Computed values

Formula; System; Functional; Remark; Result
F-bearing amorphous SiO₂, rearranged; one impact of a neutral 25 eV Xe atom, normal incidence, impact line 0.56 Å from a F atom 1.4 Å below the top and 0.92 Å from a Si atom 2.3 Å below the top, slab at 0 K; PBEsol on r²SCAN geometries; "not checked against measurements; the slab is thin for this impact; one trajectory, not a mean; a learned potential made the glass"; lasting energy change (of the relaxed slab and whatever left it, at rest, over the untouched slab and the free projectile) 3.56 eV
β-Si₃N₄(0001) with 6.0 Si-H per nm² alongside 6.0 NH per nm²; one impact of a neutral 50 eV Ar atom, 0° incidence, line of flight 0.10 Å from H located 0.6 Å above the top and 0.53 Å from N located 0.2 Å under the top, surface temperature 0 K; r²SCAN+rVV10 on r²SCAN geometries; "not checked against measurements; a longer run might end differently; one trajectory, not a mean"; lasting energy change (of the relaxed slab and whatever left it, at rest, over the untouched slab and the free projectile) 9.80 eV
H/Si(111) at 1 ML on top Si sites with 7.8 H atoms per nm² swapped for Br; one impact of a neutral 25 eV Ar atom, impinging along the normal, aimed 0.1 Å from the highest Si, with the line 0.10 Å from an Br atom 2.2 Å over the top and 0.10 Å from an Si atom in the top level, surface at 0 K; PBEsol on r²SCAN geometries; "not checked against measurements; one trajectory, not a mean"; lasting energy change (of the relaxed slab and whatever left it, at rest, over the untouched slab and the free projectile) 5.67 eV
single free-standing layer of hexagonal BN; one impact of a neutral 50 eV Ar atom, incident at 30° from the normal, on a line that passes 1.01 Å from N at the top and 0.24 Å from B at the top, slab at 0 K; PBEsol on r²SCAN geometries; "not checked against measurements; one trajectory, not a mean"; lasting energy change (of the relaxed slab and whatever left it, at rest, over the untouched slab and the free projectile) 17.03 eV
bare Si0.5Ge0.5(100), with buckled dimers (p(2×2)); one impact of a neutral 25 eV Ar atom, incident along the normal, aimed at a point 0.1 Å from the highest atom, which is Ge, on a line that passes 0.09 Å from Ge at the top and 1.84 Å from Ge 1.7 Å below the top, slab at 0 K; r²SCAN+rVV10 on r²SCAN geometries; "not checked against measurements; a longer run might end differently; one trajectory, not a mean"; lasting energy change (of the relaxed slab and whatever left it, at rest, over the untouched slab and the free projectile) 3.40 eV
fluorinated monoclinic HfO2(-111), with 18.3 F per nm²; one impact of a neutral 25 eV He atom, incident along the normal, on a line that passes 1.14 Å from F 1.0 Å above the top and 1.30 Å from Hf 0.5 Å below the top, slab at 0 K; RPBE on r²SCAN geometries; "not checked against measurements; the slab is thin for this impact; one trajectory, not a mean"; lasting energy change (of the relaxed slab holding the He and whatever left it, at rest, over the untouched slab and the free projectile) 1.88 eV
amorphous Al₂O₃ with no surface termination; one impact of a neutral 35 eV Ar atom, incidence angle 0° from the normal, aiming point displaced 0.1 Å from the centre of the widest gap between the outermost atoms, closest approach of the incident line 0.60 Å to O 1.6 Å down and 1.78 Å to Al 1.7 Å down from the top, substrate temperature 0 K; r²SCAN+rVV10 on r²SCAN geometries; "not checked against measurements; one trajectory, not a mean; a learned potential made the glass"; lasting energy change (of the relaxed slab and whatever left it, at rest, over the untouched slab and the free projectile) 2.04 eV
GaN(0001), with three Cl for every four top Ga atoms; one impact of a neutral 50 eV Ar atom, incident along the normal, on a line that passes 1.65 Å from Cl 1.8 Å above the top and 1.91 Å from Cl 1.8 Å above the top, slab at 0 K; r²SCAN+rVV10 on r²SCAN geometries; "not checked against measurements; a longer run might end differently; one trajectory, not a mean"; lasting energy change (of the relaxed slab and whatever left it, at rest, over the untouched slab and the free projectile) 10.01 eV
adsorbate-free TiN(100); one impact of a neutral 5 eV Cl atom, incident along the normal, aimed at a point 0.1 Å from the highest Ti atom, on a line that passes 0.10 Å from Ti 0.2 Å below the top and 0.10 Å from N 2.2 Å below the top, slab at 0 K; RPBE on r²SCAN geometries; "not checked against measurements; one trajectory, not a mean"; lasting energy change (of the relaxed slab holding the Cl and whatever left it, at rest, over the untouched slab and the free projectile) -3.57 eV
bare W(100); one impact of a neutral 25 eV He atom, incident along the normal, on a line that passes 1.86 Å from W at the top and 1.91 Å from W at the top, slab at 0 K; PBEsol on r²SCAN geometries; "not checked against measurements; one trajectory, not a mean"; lasting energy change (of the relaxed slab holding the He and whatever left it, at rest, over the untouched slab and the free projectile) 5.86 eV
p(2×1)-O/Mo(110) with O at 0.5 ML in 3-fold hollow sites; one impact of a neutral 25 eV Ar atom, θin = 0°, aimed 0.1 Å from the topmost atom, here O, along a line 0.10 Å from O 1.1 Å above the top and 1.65 Å from Mo in the top level, surface at 0 K; PBEsol on r²SCAN geometries; "not checked against measurements; one trajectory, not a mean"; lasting energy change (of the relaxed slab and whatever left it, at rest, over the untouched slab and the free projectile) 0.39 eV